First-principles data

According to PBEsol, Ca4Rb2KCsAs4 (I4mm) has a bulk modulus B of 23 GPa. According to MACE-MPA-0 (machine-learned potential), Sc2Au6In (C2/m) has a bulk modulus B of 106 GPa. According to PET-OMAD-S (machine-learned potential), Cd3SSeTe (P63mc) has a bulk modulus B of 49 GPa. According to r²SCAN, Zn5CdS5Se (P2) has a bulk modulus B of 73 GPa.